When IrPt2Sn in P4/mmm is calculated with DFT (PBEsol), the Debye temperature from elastic constants is 311.0 K. When BiAlPAs in Cc is calculated with hybrid DFT (HSE06), the Debye temperature from elastic constants is 232.4 K. We ran DFT (PBEsol) on AlNbO4 in I41md and found that its Debye temperature from elastic constants is 717.5 K. When ordered Ga0.2In0.8N in Imm2 is calculated with DFT (PBEsol), the Debye temperature from elastic constants is 403.9 K.